Crystal	System	Method	Remark	Calculated band gap (counting any defect levels) [eV]
AlN with dual cation substitution by Mg (8.33%) and Zr (8.33%) in the layered-hexagonal (h-BN-type) phase, layers held planar	cell and ions relaxed to zero stress, single Al40Mg4Zr4N48 SQS cell	HSE06 on r2SCAN+rVV10 geometries	this method missed its lab check	3.02